Relaxed structures from a DFT study of Be on Mg's site in MgZn3Se4 (P-43m)

They can include metastable forms and reference structures, such as a clean host or a free molecule. Learned potentials proposed many of the starting structures, and made any amorphous part.

A periodic cell (BeMg5Se24Zn18), relaxed in r2SCAN with forces of up to 0.15 eV/Å left:
48
Lattice="-5.7376 -5.7376 5.7376 -5.7376 5.7376 5.7376 -5.7376 0 -11.4751" pbc="T T T"
Se -7.245 1.499 -7.184
Zn -8.669 -2.928 -5.764
Mg -5.77 0.011 -5.709
Zn -8.67 2.928 -5.737
Se -10.167 -4.409 -4.42
Se -7.253 -1.515 -4.288
Se -10.015 1.472 -4.27
Zn -11.509 -2.926 -2.918
Zn -8.618 -0.023 -2.871
Zn -11.479 2.934 -2.931
Zn -5.739 2.86 -2.865
Zn -2.823 -0.012 -2.805
Se -7.241 -4.294 -1.511
Se -10.025 -1.522 -1.501
Se -4.294 -1.459 -1.455
Se -12.938 1.505 -1.519
Se -7.218 1.456 -1.464
Se -10.032 4.29 -1.462
Zn -8.612 -2.896 -0.002
Mg -11.477 0.006 -0.049
Mg -5.754 0.005 0.049
Zn -8.614 2.874 -0.003
Se -1.33 -1.301 1.317
Se -9.985 -4.293 1.509
Se -12.936 -1.461 1.452
Se -7.203 -1.524 1.502
Se -10.008 1.456 1.462
Se -4.289 1.505 1.514
Se -7.2 4.289 1.461
Zn -14.407 -0.013 2.805
Zn -2.826 0.014 2.826
Zn -5.725 -2.932 2.919
Zn -8.611 -0.024 2.87
Zn -11.488 2.858 2.861
Zn -5.748 2.938 2.932
Se -4.253 -1.453 4.241
Se -9.978 -1.513 4.289
Se -7.215 1.47 4.269
Se -7.063 -4.411 4.42
Be -5.747 -5.725 5.736
Mg -11.459 0.012 5.712
Mg -5.745 -0.004 5.737
Zn -8.559 2.93 5.732
Zn -8.557 -2.928 5.76
Se -7.237 -1.452 7.233
Se -9.98 1.501 7.182
Zn -8.665 0.012 8.648
Se -10.159 -1.301 10.158

A periodic cell (BeMg5Se24Zn18, charge +2), relaxed in r2SCAN:
48
Lattice="-5.7376 -5.7376 5.7376 -5.7376 5.7376 5.7376 -5.7376 0 -11.4751" pbc="T T T"
Se -7.316 1.485 -7.151
Zn -8.493 -2.872 -5.936
Mg -11.455 -0.017 -5.719
Mg -5.758 0 -5.71
Zn -8.535 2.903 -5.536
Se -9.835 -4.856 -4.887
Se -7.267 -1.526 -4.306
Se -10.012 1.486 -4.279
Se -4.239 1.404 -4.235
Zn -11.402 3.018 -2.992
Zn -8.605 -0.001 -2.906
Zn -14.304 0.242 -2.881
Zn -2.875 -0.042 -2.801
Zn -5.665 2.76 -2.798
Zn -11.851 -2.527 -2.509
Se -12.752 1.551 -1.577
Se -7.231 -4.283 -1.532
Se -9.961 -1.522 -1.495
Se -4.312 -1.485 -1.478
Se -7.233 1.434 -1.46
Se -10.007 4.333 -1.501
Se -15.604 -0.836 -0.864
Zn -8.641 2.879 -0.052
Zn -8.603 -2.954 0.025
Mg -5.783 -0.063 0.009
Mg -11.366 0.04 -0.025
Be -0.336 0.035 0.006
Se -1.427 -1.315 1.351
Se -7.231 4.308 1.438
Se -12.733 -1.51 1.495
Se -7.238 -1.53 1.503
Se -9.963 1.489 1.483
Se -4.314 1.459 1.491
Zn -6.136 2.55 2.572
Zn -11.489 2.857 2.833
Zn -5.778 -2.91 2.915
Zn -14.203 -0.156 2.85
Zn -8.646 -0.059 2.876
Zn -2.91 -0.01 2.852
Se -9.992 -1.52 4.302
Se -4.281 -1.487 4.254
Se -7.256 1.429 4.326
Se -7.168 -4.363 4.401
Mg -11.457 0.011 5.695
Zn -8.629 2.937 5.724
Zn -8.635 -2.905 5.764
Se -7.312 -1.412 7.245
Se -10.035 1.529 7.19

A periodic cell (BeMg11Se48Zn36), relaxed in r2SCAN:
96
Lattice="5.7376 11.4751 5.7376 5.7376 5.7376 -11.4751 -5.7376 11.4751 -5.7376" pbc="T T T"
Se 1.327 18.543 -15.884
Zn 0.007 14.399 -14.404
Se 4.239 18.666 -12.972
Se 1.463 15.751 -12.949
Se 4.269 24.415 -12.941
Be 5.738 5.745 -11.472
Zn 2.924 8.563 -11.465
Zn -2.857 14.351 -11.496
Zn 2.865 14.355 -11.476
Mg 0.004 17.215 -11.467
Mg 5.741 17.233 -11.469
Zn 2.865 20.076 -11.486
Mg 5.738 22.945 -11.472
Se 4.276 10.016 -10.007
Se 1.465 12.952 -10.005
Se -1.47 15.746 -10.003
Se 4.263 15.762 -10.002
Se 1.47 18.688 -10.002
Se 7.239 18.675 -9.971
Se 4.27 21.47 -10.006
Zn 2.928 5.757 -8.66
Zn 5.733 8.56 -8.662
Zn -2.93 11.491 -8.553
Zn 2.869 11.481 -8.606
Zn 8.602 11.468 -8.609
Zn -0.003 14.347 -8.595
Zn 5.737 14.359 -8.606
Zn 2.865 17.224 -8.591
Zn 5.746 20.081 -8.592
Zn 2.878 22.959 -8.615
Zn 8.656 17.211 -8.548
Se 4.282 7.21 -7.205
Se 1.471 10.008 -7.206
Se 7.199 9.973 -7.242
Se -1.473 12.945 -7.195
Se 4.277 12.95 -7.204
Se 1.462 15.757 -7.188
Se 7.205 15.758 -7.198
Se 4.26 18.698 -7.186
Se 1.475 21.493 -7.21
Se 7.236 21.456 -7.185
Se 4.294 24.448 -7.243
Se 10.148 18.547 -7.061
Mg 5.771 11.48 -5.751
Zn 2.876 8.611 -5.735
Zn -2.929 8.66 -5.728
Mg 0.005 11.478 -5.736
Zn -2.928 14.296 -5.741
Zn 2.87 14.346 -5.734
Zn 8.663 14.404 -5.749
Mg -0.015 17.218 -5.701
Mg 5.733 17.223 -5.727
Zn 2.852 20.095 -5.712
Mg 5.732 22.947 -5.738
Se 10.15 15.892 -4.411
Se 1.468 7.213 -4.27
Se -1.473 10.014 -4.273
Se 4.286 10.019 -4.272
Se 1.47 12.95 -4.266
Se 7.251 12.981 -4.293
Se -1.507 15.71 -4.276
Se 4.263 15.755 -4.26
Se 7.202 18.695 -4.264
Se 1.444 18.718 -4.222
Se 4.23 21.507 -4.23
Zn -2.861 5.729 -2.86
Zn 2.867 5.741 -2.865
Zn -0.001 8.618 -2.869
Zn 5.738 8.608 -2.863
Zn -2.922 11.471 -2.923
Zn 2.88 11.486 -2.87
Zn -0.014 14.339 -2.871
Zn 5.761 14.357 -2.883
Zn 2.858 17.22 -2.858
Zn 5.717 20.087 -2.856
Zn 0.005 2.821 -2.816
Zn -0.012 20.141 -2.808
Se 1.464 4.275 -1.462
Se -1.468 7.217 -1.467
Se 4.268 7.212 -1.457
Se 1.473 10.024 -1.47
Se 4.285 12.961 -1.477
Se 1.465 15.733 -1.466
Se 7.244 15.771 -1.507
Se 4.231 18.71 -1.443
Se 1.324 21.627 -1.324
Mg 0.005 5.752 0.005
Zn 2.872 8.626 0.006
Mg 5.743 11.486 -0.004
Zn 2.878 14.342 0.008
Mg 5.736 17.208 -0.004
Se 1.474 7.221 1.475
Se 4.276 10.024 1.474
Se 7.209 12.958 1.462
Se 4.287 15.717 1.499
Se 1.47 18.676 1.472

A periodic cell (BeMg5Se24Zn18), relaxed in HSE06:
48
Lattice="-5.7376 -5.7376 5.7376 -5.7376 5.7376 5.7376 -5.7376 0 -11.4751" pbc="T T T"
Se -7.245 1.499 -7.184
Zn -8.669 -2.928 -5.764
Mg -5.77 0.011 -5.709
Zn -8.67 2.928 -5.737
Se -10.167 -4.409 -4.42
Se -7.253 -1.515 -4.288
Se -10.015 1.472 -4.27
Zn -11.509 -2.926 -2.918
Zn -8.618 -0.023 -2.871
Zn -11.479 2.934 -2.931
Zn -5.739 2.86 -2.865
Zn -2.823 -0.012 -2.805
Se -7.241 -4.294 -1.511
Se -10.025 -1.522 -1.501
Se -4.294 -1.459 -1.455
Se -12.938 1.505 -1.519
Se -7.218 1.456 -1.464
Se -10.032 4.29 -1.462
Zn -8.612 -2.896 -0.002
Mg -11.477 0.006 -0.049
Mg -5.754 0.005 0.049
Zn -8.614 2.874 -0.003
Se -1.33 -1.301 1.317
Se -9.985 -4.293 1.509
Se -12.936 -1.461 1.452
Se -7.203 -1.524 1.502
Se -10.008 1.456 1.462
Se -4.289 1.505 1.514
Se -7.2 4.289 1.461
Zn -14.407 -0.013 2.805
Zn -2.826 0.014 2.826
Zn -5.725 -2.932 2.919
Zn -8.611 -0.024 2.87
Zn -11.488 2.858 2.861
Zn -5.748 2.938 2.932
Se -4.253 -1.453 4.241
Se -9.978 -1.513 4.289
Se -7.215 1.47 4.269
Se -7.063 -4.411 4.42
Be -5.747 -5.725 5.736
Mg -11.459 0.012 5.712
Mg -5.745 -0.004 5.737
Zn -8.559 2.93 5.732
Zn -8.557 -2.928 5.76
Se -7.237 -1.452 7.233
Se -9.98 1.501 7.182
Zn -8.665 0.012 8.648
Se -10.159 -1.301 10.158

A periodic cell (BeMg5Se24Zn18, charge +2), relaxed in HSE06 with forces of up to 0.21 eV/Å left:
48
Lattice="-5.7376 -5.7376 5.7376 -5.7376 5.7376 5.7376 -5.7376 0 -11.4751" pbc="T T T"
Se -7.312 1.468 -7.148
Zn -8.502 -2.873 -5.928
Mg -11.453 -0.022 -5.715
Mg -5.759 -0.001 -5.707
Zn -8.53 2.897 -5.544
Se -9.831 -4.88 -4.9
Se -7.259 -1.526 -4.312
Se -10.014 1.482 -4.285
Se -4.246 1.397 -4.239
Zn -11.402 3.018 -2.989
Zn -8.597 0.002 -2.911
Zn -14.299 0.241 -2.88
Zn -2.873 -0.036 -2.8
Zn -5.665 2.769 -2.802
Zn -11.86 -2.525 -2.509
Se -12.751 1.547 -1.563
Se -7.233 -4.286 -1.524
Se -9.961 -1.516 -1.496
Se -4.325 -1.476 -1.475
Se -7.224 1.433 -1.456
Se -10.009 4.338 -1.49
Se -15.594 -0.818 -0.845
Zn -8.605 -2.951 0.03
Mg -5.786 -0.058 0.014
Mg -11.364 0.037 -0.026
Be -0.335 0.034 0.008
Zn -8.634 2.885 -0.049
Se -1.423 -1.307 1.348
Se -7.226 4.327 1.427
Se -12.734 -1.5 1.482
Se -7.229 -1.527 1.5
Se -9.967 1.485 1.473
Se -4.315 1.46 1.482
Zn -6.159 2.536 2.559
Zn -11.489 2.851 2.832
Zn -5.776 -2.915 2.914
Zn -14.202 -0.156 2.854
Zn -8.642 -0.055 2.872
Zn -2.918 -0.012 2.853
Se -9.993 -1.508 4.306
Se -4.29 -1.487 4.261
Se -7.26 1.417 4.348
Se -7.155 -4.374 4.405
Mg -11.458 0.019 5.691
Zn -8.636 2.942 5.729
Zn -8.628 -2.907 5.756
Se -7.312 -1.404 7.232
Se -10.037 1.518 7.186

A periodic cell (BeMg5Se24Zn18, charge +2), relaxed in DD-RSH-CAM with forces of up to 0.16 eV/Å left:
48
Lattice="-5.7376 -5.7376 5.7376 -5.7376 5.7376 5.7376 -5.7376 0 -11.4751" pbc="T T T"
Se -7.302 1.458 -7.149
Zn -8.505 -2.875 -5.924
Mg -11.455 -0.024 -5.716
Mg -5.76 0 -5.706
Zn -8.534 2.893 -5.551
Se -9.85 -4.884 -4.902
Se -7.253 -1.519 -4.316
Se -10.023 1.473 -4.291
Se -4.252 1.392 -4.246
Zn -11.405 3.016 -2.988
Zn -8.595 0.005 -2.91
Zn -14.303 0.235 -2.884
Zn -2.873 -0.033 -2.8
Zn -5.667 2.77 -2.803
Zn -11.842 -2.542 -2.525
Se -12.747 1.533 -1.554
Se -7.225 -4.289 -1.516
Se -9.959 -1.509 -1.489
Se -4.33 -1.471 -1.469
Se -10.02 4.35 -1.486
Se -7.219 1.429 -1.446
Se -15.611 -0.816 -0.842
Zn -8.604 -2.95 0.031
Mg -5.786 -0.06 0.013
Mg -11.357 0.038 -0.024
Be -0.345 0.034 0.008
Zn -8.633 2.894 -0.05
Se -1.419 -1.303 1.343
Se -7.215 4.338 1.424
Se -12.73 -1.493 1.469
Se -7.225 -1.518 1.495
Se -4.318 1.45 1.474
Se -9.965 1.483 1.469
Zn -6.146 2.548 2.571
Zn -11.488 2.852 2.832
Zn -5.779 -2.915 2.913
Zn -14.204 -0.149 2.853
Zn -8.641 -0.053 2.877
Zn -2.918 -0.013 2.855
Se -10 -1.502 4.314
Se -4.298 -1.484 4.269
Se -7.152 -4.377 4.408
Se -7.251 1.415 4.357
Mg -11.458 0.019 5.69
Zn -8.636 2.94 5.73
Zn -8.628 -2.908 5.757
Se -7.301 -1.405 7.223
Se -10.046 1.512 7.179

A periodic cell (BeMg5Se24Zn18), relaxed in DD-RSH-CAM:
48
Lattice="-5.7376 -5.7376 5.7376 -5.7376 5.7376 5.7376 -5.7376 0 -11.4751" pbc="T T T"
Se -7.235 1.49 -7.173
Zn -8.669 -2.926 -5.764
Mg -5.77 0.006 -5.709
Zn -8.67 2.93 -5.737
Se -10.177 -4.418 -4.43
Se -7.247 -1.507 -4.295
Se -10.025 1.463 -4.28
Zn -11.509 -2.924 -2.918
Zn -8.618 -0.02 -2.871
Zn -11.479 2.936 -2.931
Zn -5.739 2.862 -2.865
Zn -2.823 -0.008 -2.805
Se -7.231 -4.303 -1.501
Se -10.031 -1.514 -1.495
Se -7.208 1.447 -1.454
Se -12.928 1.496 -1.508
Se -10.038 4.298 -1.456
Se -4.3 -1.451 -1.449
Zn -8.612 -2.894 -0.002
Mg -11.477 0.001 -0.049
Mg -5.754 0 0.049
Zn -8.614 2.876 -0.003
Se -1.323 -1.293 1.311
Se -12.929 -1.453 1.446
Se -9.995 -4.302 1.498
Se -7.197 -1.516 1.496
Se -10.018 1.447 1.452
Se -4.299 1.496 1.503
Se -7.194 4.297 1.455
Zn -14.407 -0.01 2.805
Zn -2.826 0.018 2.826
Zn -5.724 -2.93 2.92
Zn -8.611 -0.021 2.87
Zn -11.488 2.86 2.861
Zn -5.748 2.94 2.932
Se -4.26 -1.445 4.247
Se -9.984 -1.505 4.295
Se -7.205 1.461 4.279
Se -7.053 -4.42 4.431
Be -5.747 -5.73 5.736
Mg -11.459 0.007 5.712
Mg -5.745 -0.009 5.736
Zn -8.559 2.932 5.731
Zn -8.558 -2.926 5.76
Se -7.231 -1.445 7.226
Se -9.99 1.492 7.172
Zn -8.665 0.015 8.649
Se -10.165 -1.293 10.164
